1. triclinic ZnGa2Se2S2 (No. 1): r2SCAN meta-GGA stiffness matrix element C24 -6.2 GPa, stiffness matrix element C25 0.6 GPa, stiffness matrix element C26 0.8 GPa, stiffness matrix element C34 -6.1 GPa, stiffness matrix element C35 -0.5 GPa, stiffness matrix element C36 -0.1 GPa
2. trigonal NaPuBe2H8 (No. 147): r2SCAN meta-GGA magnetic moment at the Pu site 4.33 μ_B
3. tetragonal SrMnPdGe2 (No. 119): r2SCAN meta-GGA compression modulus 78 GPa
4. tetragonal RhO2 (No. 136): HSE06 hybrid DFT calculated Eg (one spin channel) 1.75 eV
5. tetragonal Ce3Ru4Ge13 (No. 105): r2SCAN meta-GGA Vzz(Ru) 2.41 ×10²¹ V/m², quadrupole asymmetry parameter for ruthenium 0.82, magnitude of the Ru quadrupole coupling constant 26.8 MHz, Ru NQR frequency ν_NQR (highest line) 7.31 MHz
6. HfO(SO4) (C2/c): r2SCAN meta-GGA average QTAIM atomic volume of Hf 10.3 Å3, average QTAIM atomic volume of S 3.4 Å3, average QTAIM atomic volume of O 16.2 Å3
7. Pr3Si6N11 (P4bm): r2SCAN meta-GGA in-plane electron effective mass m*ab 1.6 m₀, effective mass of electrons along the crystallographic c axis 1.5 m₀
8. monoclinic Li3Mg2NpO6 (No. 12): r2SCAN meta-GGA magnetic moment at the Np site 1.77 μ_B